{"compound": "monoclinic InGaAl₂O₆", "space_group": "Cm, no. 8", "system": "under uniaxial strain of +1% in the [100] direction", "method": "DFT (PBE)", "volume [Å³/atom]": 11.6}
{"compound": "cubic zirconium(III) nitride", "space_group": "F-43m, no. 216", "method": "DFT (r2SCAN)", "density of states within about 0.2 eV of the Fermi level [states/eV per atom]": 0.332, "mean Fermi velocity [10⁵ m/s]": 6.938}
{"compound": "K4ZnBiAs", "space_group": "R3m", "system": "-0.5% biaxial strain in the (10-10) plane", "method": "DFT (PBE)", "lattice constant c [Å]": 28.27, "density [g/cm³]": 2.890, "mean distance to the nearest neighbour [Å]": 3.042, "shortest distance from As to its first shell of neighbours [Å]": 2.312, "longest distance from As to its first shell of neighbours [Å]": 2.312, "strain normal to the (10-10) plane [%]": 0.284}
{"compound": "cubic Ni₂Al₃Ge", "space_group": "Fd-3m, no. 227", "method": "DFT (PBE)", "formation energy [eV/atom]": -0.30}